DFT results

With r2SCAN+SOC, we obtain for monoclinic C21H14N2O3 (P21) a spin-orbit-induced spin splitting in the valence band of 0.00 meV and a spin-orbit-induced spin splitting in the conduction band of 0.00 meV.

Calculations on triclinic C12H18BrN4O3Re (P-1) with r2SCAN+SOC yield a spin-orbit-induced spin splitting in the valence band of 0.00 meV, a valence-band spin-splitting strength αv of 0.00 eV Å, a spin-orbit-induced spin splitting in the conduction band of 0.00 meV and a spin-splitting parameter α of the conduction band of 0.00 eV Å.

Calculations on hexagonal BaAl(BO3)F2 (barium aluminum borate difluoride) (P-62c) with r2SCAN+SOC yield a spin-orbit-induced spin splitting in the valence band of 6 meV and a spin-orbit-induced spin splitting in the conduction band of 0.00 meV.

With r2SCAN+SOC, we obtain for monoclinic SrIn2Cl4 (C2/m) a spin-orbit-induced spin splitting in the valence band of 0.00 meV, a valence-band spin-splitting strength αv of 0.00 eV Å, a spin-orbit-induced spin splitting in the conduction band of 0.00 meV and a spin-splitting parameter α of the conduction band of 0.00 eV Å.